First-principles data

Compound & Space group & Method & Result \\
\hline
Ti$_{4}$WIr$_{3}$ & I4/mmm, no. 139 & r²SCAN & density 13.19 g/cm³; mean distance to the nearest neighbour 2.680 Å; lattice constant a 4.412 Å; lattice constant c 12.31 Å; mean distance from the W site to its 8 nearest neighbours 2.684 Å \\
SnSiGe$_{3}$O$_{9}$ & C2, no. 5 & r²SCAN & density 4.902 g/cm³; mean distance to the nearest neighbour 1.778 Å; lattice constant a 7.306 Å; lattice constant b 11.37 Å; lattice constant c 4.544 Å; β of the conventional cell 114.1 ° \\
MgCd$_{4}$Te$_{5}$ & I$\bar{4}$m2, no. 119 & r²SCAN & density 5.283 g/cm³; mean distance to the nearest neighbour 2.826 Å; lattice constant a 4.633 Å; lattice constant c 32.57 Å; mean distance from the Te site to its 4 nearest neighbours 2.832 Å \\
Zn$_{2}$SeTe & P3m1, no. 156 & r²SCAN & density 5.463 g/cm³; mean distance to the nearest neighbour 2.505 Å; lattice constant a 4.161 Å; lattice constant c 6.837 Å; mean distance from the Zn site to its 4 nearest neighbours 2.555 Å \\
Sn$_{3}$S$_{4}$Se$_{2}$ & P3m1, no. 156 & r2SCAN+rVV10 & density 4.907 g/cm³; mean distance to the nearest neighbour 2.610 Å; lattice constant a 3.716 Å; lattice constant c 18.18 Å; mean distance from the Sn site to its 6 nearest neighbours 2.619 Å \\
La6ZnGaIn4 & I4/mmm & r²SCAN & density 6.693 g/cm³; mean distance to the nearest neighbour 3.345 Å; lattice constant a 5.460 Å; lattice constant c 23.77 Å; mean distance from Zn to its 8 nearest neighbours 3.268 Å; mean distance from Ga to its 8 nearest neighbours 3.268 Å \\
LaLuNi$_{6}$Cu$_{4}$ & P6/mmm, no. 191 & r²SCAN & density 9.178 g/cm³; mean distance to the nearest neighbour 2.485 Å; lattice constant a 4.951 Å; lattice constant c 7.844 Å; mean distance from La to its 18 nearest neighbours 3.072 Å; mean distance from Lu to its 18 nearest neighbours 3.045 Å \\
ZrMoSi$_{6}$ & P4/mmm, no. 123 & r²SCAN & density 5.038 g/cm³; mean distance to the nearest neighbour 2.653 Å; lattice constant a 3.752 Å; lattice constant c 8.326 Å; mean distance from the Si site to its 12 nearest neighbours 2.754 Å \\
ZnIn$_{2}$GeN$_{4}$ & I$\bar{4}$2m, no. 121 & r²SCAN & density 6.549 g/cm³; mean distance to the nearest neighbour 1.972 Å; lattice constant a 4.779 Å; lattice constant c 9.406 Å; mean distance from the In site to its 4 nearest neighbours 2.143 Å \\
LuTi2Al2Ga2 & Imm2 & r²SCAN & density 6.314 g/cm³; mean distance to the nearest neighbour 2.685 Å; lattice constant a 5.400 Å; lattice constant b 6.734 Å; lattice constant c 6.713 Å; mean distance from Ga to its 9 nearest neighbours 2.784 Å \\
MnCoNi$_{10}$ & C2/m, no. 12 & r²SCAN & density 9.017 g/cm³; mean distance to the nearest neighbour 2.453 Å; lattice constant a 7.018 Å; lattice constant b 7.020 Å; lattice constant c 5.525 Å; β of the conventional cell 108.5 ° \\
Co$_{2}$WAl & P4/mmm, no. 123 & r²SCAN & density 11.37 g/cm³; mean distance to the nearest neighbour 2.475 Å; lattice constant a 2.706 Å; lattice constant c 6.555 Å; mean distance from the Co site to its 14 nearest neighbours 2.683 Å \\
ZrTi3Mo6Cr2 & R3m & r²SCAN & density 7.773 g/cm³; mean distance to the nearest neighbour 2.684 Å; lattice constant a 5.232 Å; lattice constant c 24.72 Å; mean distance from the Ti site to its 16 nearest neighbours 3.060 Å \\
Ga$_{2}$PN & Cm, no. 8 & r²SCAN & density 4.942 g/cm³; mean distance to the nearest neighbour 2.077 Å; lattice constant a 12.96 Å; lattice constant b 3.530 Å; lattice constant c 6.091 Å; β of the conventional cell 117.2 ° \\
CuAgCdSnSSe$_{3}$ & P1, no. 1 & r²SCAN & density 5.512 g/cm³; mean distance to the nearest neighbour 2.418 Å; lattice constant a 5.901 Å; lattice constant b 5.926 Å; lattice constant c 7.112 Å; mean distance from Ag to its 4 nearest neighbours 2.620 Å \\
MoAu & Pmmn, no. 59 & r²SCAN & density 14.66 g/cm³; mean distance to the nearest neighbour 2.735 Å; lattice constant a 3.326 Å; lattice constant b 3.327 Å; mean distance from the Mo site to its 12 nearest neighbours 2.897 Å \\